Calculated properties

[LDA] In3AlAs4 (Cm), (010) surface, 6.3 Å film: mean distance to the closest neighbouring atom = 2.520 Å, film thickness t from the outermost nuclear positions = 4.793 Å, shortest interatomic distance = 2.418 Å
[rVV10] monoclinic ordered W0.5Mo0.5O3 (Pm) (remark: doubtful): harmonic mean of the directional hole effective masses = 1.779 m_0